DFT results

crystal	symmetry	case	theory	remark	result
η-Fe5Si3	-	lithium incorporated on the silicon sublattice, 1 of 12 replaced	r2SCAN	-	density of states within about 0.4 eV of the Fermi level 0.660 states/eV per atom; spin polarisation near the Fermi level -60.17 %; net spin moment of the cell 40.55 μB; largest spin moment on one atom 2.829 μB
orthorhombic Ga3ZnAg4Ca2	C222	-	LDA	-	density of states within about 0.4 eV of the Fermi level 0.467 states/eV per atom
inverse Heusler CoMn2Ge	-	-	WC	doubtful	density of states within about 0.4 eV of the Fermi level 0.775 states/eV per atom; spin polarisation near the Fermi level 64.41 %; largest spin moment on one atom 2.628 μB
trigonal ZrPt3TeSe7	P3m1	-	N12	-	density of states within about 0.4 eV of the Fermi level 0.282 states/eV per atom
monoclinic Si6C5Ge	Pm	neutral carbon monovacancy (site 3 of 5), cell size N_atoms = 24	r2SCAN	-	density of states within about 0.4 eV of the Fermi level 0.107 states/eV per atom
monoclinic Au2InSb	Pm	neutral antisite indium on the gold sublattice (next to 2 Au, 2 In and 4 Sb), cell size N_atoms = 32	PBEsol	-	density of states within about 0.4 eV of the Fermi level 0.365 states/eV per atom
tetragonal ordered Ba0.5Ca0.5FeO3	P4/mmm	cadmium incorporated on the calcium sublattice, 1 of 4 replaced	WC	-	density of states within about 0.4 eV of the Fermi level 0.250 states/eV per atom; spin polarisation near the Fermi level -30.66 %; net spin moment of the cell 27.98 μB; largest spin moment on one atom 2.839 μB
tetragonal ZnNiFe2N	P4/mmm	neutral antisite nickel on the zinc sublattice, cell size N_atoms = 30	PBEsol	-	density of states within about 0.4 eV of the Fermi level 0.828 states/eV per atom; spin polarisation near the Fermi level -29.88 %; net spin moment of the cell 24.17 μB; largest spin moment on one atom 1.819 μB
ZrCu9Zn2	C2/m	-	vdW-DF3-opt1	-	density of states within about 0.4 eV of the Fermi level 0.484 states/eV per atom
hexagonal Ga3IrY2	P6_3/mmc	germanium incorporated on the gallium sublattice, 1 of 18 replaced	HSE06	-	density of states within about 0.4 eV of the Fermi level 0.405 states/eV per atom
tetragonal CrHf2Si2	P4/mbm	-	PBEsol	-	density of states within about 0.4 eV of the Fermi level 0.548 states/eV per atom
η-Sn4Au	Ccce	-	r2SCAN	-	density of states within about 0.4 eV of the Fermi level 0.404 states/eV per atom
cubic LaMg4Sr	F-43m	-	HSE06	-	density of states within about 0.4 eV of the Fermi level 0.663 states/eV per atom
monoclinic Cu3AsS3Se	Cm	silver incorporated on the copper sublattice (site 1 of 2), 1 of 12 replaced	r2SCAN	-	density of states within about 0.4 eV of the Fermi level 0.215 states/eV per atom
monoclinic Mo3TaSe8	Pm	-	rVV10	doubtful: the average over energy may be far from the value at the Fermi level itself, and can even change the other way	density of states within about 0.4 eV of the Fermi level 0.362 states/eV per atom
monoclinic InTi3N	C2/m	silicon incorporated on the indium sublattice, 1 of 6 replaced	r2SCAN	-	density of states within about 0.4 eV of the Fermi level 0.584 states/eV per atom
rhombohedral Bi2YLa	R-3m	neutral lithium interstitial, cell size N_atoms = 28	HSE06	-	density of states within about 0.4 eV of the Fermi level 0.141 states/eV per atom
In5Al2N3As4	R3m	Mg substituting for In (site 5 of 5), 1 in 15	PBEsol	-	density of states within about 0.4 eV of the Fermi level 0.100 states/eV per atom
orthorhombic CuSrO2	-	-	r2SCAN-L	-	density of states within about 0.4 eV of the Fermi level 0.183 states/eV per atom
tetragonal AuRhSr2N	P4/mmm	arsenic incorporated on the nitrogen sublattice, 1 of 6 replaced	HSE06	-	density of states within about 0.4 eV of the Fermi level 0.330 states/eV per atom
monoclinic Ta4Hf3C7	Cm	-	r2SCAN+SOC	-	density of states within about 0.4 eV of the Fermi level 0.247 states/eV per atom
cubic InLa7	Fm-3m	-	PBEsol	-	density of states within about 0.4 eV of the Fermi level 1.373 states/eV per atom
A15 PtNb3	-	nickel incorporated on the platinum sublattice, doped with 12.5% nickel	r2SCAN	doubtful: the average over energy may be far from the value at the Fermi level itself, and can even change the other way	density of states within about 0.4 eV of the Fermi level 1.049 states/eV per atom
TiBr2I	Cmcm	-	r2SCAN+rVV10	-	density of states within about 0.4 eV of the Fermi level 0.647 states/eV per atom; largest spin moment on one atom 0.107 μB
Ti4As3	I-43d	neutral Ti vacancy, 28-atom cell	r2SCAN	-	density of states within about 0.4 eV of the Fermi level 0.715 states/eV per atom
BaIrGa6	P4/mmm	-	rMS-RPBEl	-	density of states within about 0.4 eV of the Fermi level 0.393 states/eV per atom
A15 IrTi3	-	gallium incorporated on the titanium sublattice, 1 of 24 replaced	vdW-DF3-opt2	-	density of states within about 0.4 eV of the Fermi level 1.274 states/eV per atom
cubic Sr4SbTe3	Pm-3m	-	r2SCAN+rVV10	-	density of states within about 0.4 eV of the Fermi level 0.518 states/eV per atom
monoclinic WTa2S5Se	Cm	tellurium incorporated on the sulfur sublattice (site 3 of 3), 1 of 20 replaced	rVV10	-	density of states within about 0.4 eV of the Fermi level 0.571 states/eV per atom
CaCu8As4	I4/m	-	vdW-DF2	-	density of states within about 0.4 eV of the Fermi level 0.307 states/eV per atom
trigonal ordered Zr0.25Ti0.75V2	P3m1	hafnium incorporated on the vanadium sublattice (site 1 of 4), 1 of 24 replaced	AM05	-	density of states within about 0.4 eV of the Fermi level 1.764 states/eV per atom
MgScIr4Ga2	P4/mmm	neutral Ga-on-Mg antisite, 32-atom cell	r2SCAN	-	density of states within about 0.4 eV of the Fermi level 0.155 states/eV per atom